Within DFT-r2SCAN, ZnGa7Te8 (R3m) (species: O2) is found to have an energy release (−ΔE) on reactive uptake of O2 of 6.28 eV per molecule and an O2 uptake by weight in the first reaction step of 1.5 %.
Zr2Os3Ir (#194) (species: O2) was studied in DFT-r2SCAN, where its energy release (−ΔE) on reactive uptake of O2 equals 9.95 eV per molecule and its O2 uptake by weight in the first reaction step equals 3.4 %.